Ag2GeSiTe4 (#42), -1% [001] uniaxial strain; DFT-PBEsol; theoretical VBM–CBM gap 0.00 eV
magnesium aluminum tantalum oxide Mg2AlTaO6 (#146); DFT-r2SCAN; theoretical VBM–CBM gap 4.91 eV